First-principles data

Calculations on Na₃Se₆Sn₂Ta (C2/m) with r2SCAN+rVV10 yield a ⟨V_Bader⟩(Na) of 9.6 Å^3, a ⟨V_Bader⟩(Sn) of 22.0 Å^3, a ⟨V_Bader⟩(Ta) of 14.0 Å^3 and a ⟨V_Bader⟩(Se) of 34.2 Å^3.
Calculations on Mg2Au3Ga2 (C2/m) with DFT-r2SCAN yield a magnitude of C_Q(Ga) of 36.9 MHz and a frequency of the uppermost Ga NQR line of 21.3 MHz.
With DFT-r2SCAN, we obtain for Ag₂Mg₈Rh (Immm) (remark: metallic, and in good metals electrons carry most of the heat) a B/G ratio of 1.93, a longitudinal sound velocity v_L of 4.95 km s⁻¹, a shear-wave speed c_s of 2.74 km s⁻¹, an average speed of sound of 3.05 km s⁻¹, a Debye temperature of 340 K and a minimum phonon thermal conductivity of 0.81 W/(m K).
Calculations on CNi₂Si₂Y₂ (C2/m) with DFT-r2SCAN yield a bare Drude plasma energy of 3.79 eV, a smallest principal Drude plasma energy ħω_p of 2.99 eV, a lowest plasmon energy of 16.18 eV, a total solar absorptance of an opaque surface of 48 %, a VLT (10 nm film) of 36 % and a width of the energy range where the principal components of Re ε differ in sign of 0.00 eV.
With r2SCAN+rVV10, we obtain for bismuth disulfide (P2₁) an in-plane effective electron mass m*_e,∥ of 0.43 m₀, a m*_DOS (electrons) of 0.48 m₀, a conduction band effective density of states N_c at 300 K of 8.3e+18 cm^-3, an E_CB2 − E_CB1 of 1.02 eV, an effective mass of holes of 0.79 m₀ and a hole eff. mass (in-plane) of 0.69 m₀.
Calculations on Br₈Li₃Pu (C2/m) with r2SCAN+rVV10 yield a saturation magnetisation μ_0M_s of 0.11 T and an electron spin polarisation at ε_F of 100 %.
With DFT-r2SCAN, we obtain for Ag₃F₄Na (Pmmn) a ⟨V_Bader⟩(Na) of 8.4 Å^3, a ⟨V_Bader⟩(Ag) of 20.4 Å^3 and a ⟨V_Bader⟩(F) of 14.7 Å^3.
With r2SCAN+rVV10, we obtain for PbTe3 (I4/mmm) a V_zz(Pb) of -20.2 ×10²¹ V/m² and a quadrupole asymmetry parameter for lead of 0.00.
Calculations on TlSbH2F8 (C2/m) with DFT-HSE06 yield a theoretical VBM–CBM gap of 5.54 eV.
Calculations on BaMn₂O₅Tb (P4/nmm) with r2SCAN+U yield a formation energy from the elements of -2.85 eV per atom.
Calculations on CsCl-type tin telluride with r2SCAN+rVV10 yield a number of electrons in occupied 5s states per Sn atom of 1.9, a normalized first moment of the occupied Sn 5s projected density of states about E_F of -6.28 eV, a number of electrons in occupied 5p states per Sn atom of 1.9, a number of electrons in occupied 5s states per Te atom of 1.9, a normalized first moment of the occupied Te 5s projected density of states about E_F of -10.93 eV and a number of electrons in occupied 5p states per Te atom of 4.2.
Calculations on C₁₄H₁₅IO₄S (P-1) with r2SCAN+rVV10 yield a number of electrons in occupied 2p states per C atom of 2.8, an occupied C 2p band center relative to the valence band maximum of -4.99 eV, a number of electrons in occupied 1s states per H atom of 0.7, an occupied H 1s band center relative to the valence band maximum of -5.28 eV, a number of electrons in occupied 2p states per O atom of 4.4 and an occupied O 2p band center relative to the valence band maximum of -4.07 eV.
With DFT-r2SCAN, we obtain for CrGa₂Pd₉ (P4/mmm) a modulus of elasticity in shear of 50.1 GPa, a Young modulus of 137 GPa, a negative ratio of transverse to axial strain of 0.37, a ρ of 10.8 g/cm3, an incompressibility K of 173 GPa and a universal elastic anisotropy index of 1.6.
With r2SCAN+rVV10, we obtain for ClIN₂Sr₄ (R-3m) a ⟨V_Bader⟩(Sr) of 19.1 Å^3, a ⟨V_Bader⟩(N) of 23.1 Å^3, a ⟨V_Bader⟩(I) of 42.5 Å^3 and a ⟨V_Bader⟩(Cl) of 31.7 Å^3.
With r2SCAN+U, we obtain for FeLa₂MnO₆ (P-1) a d ln M/d ln V of 0.18 and an incompressibility K of 168 GPa.
With DFT-r2SCAN, we obtain for BiPt₄Sn₃Sr₂ (P-4m2) a Drude plasma energy ħΩ_p of 4.41 eV, an rms Fermi velocity ⟨v_F²⟩^(1/2) of 6.39 ×10⁵ m/s, a λ × ρ_0 of 17.0 ×10⁻¹⁶ Ω m², a minimum plasma frequency of 2.51 eV, a maximum plasma frequency of 5.10 eV and a product of resistivity and electron mean free path along the most favourable axis of 12.4 ×10⁻¹⁶ Ω m².